Simulation summary

We ran transition-state theory on optB88-vdW//r²SCAN+rVV10 (no better than guessing on published processes) on the initial uptake of tris(acetylacetonato)ruthenium with no inhibitor on pristine Ru(0001) vs. AlN(0001) (top Al layer capped with 75% NH2 and 25% NH3) (precursor pressure at the surface 10 Pa) (remark: r2SCAN+rVV10 missed its lab check on sticking probabilities; first steps on ideal surfaces, not a film's selectivity; this approach missed its lab check on selectivity; uptake on AlN may be too high; uptake on Ru(0001) may be too high) and found that its log10 of the relative uptake rate on Ru(0001) versus AlN at 150 °C is 9.2, its log10 of the relative uptake rate on Ru(0001) versus AlN at 250 °C is 9.1 and its log10 of the relative uptake rate on Ru(0001) versus AlN at 350 °C is 9.0.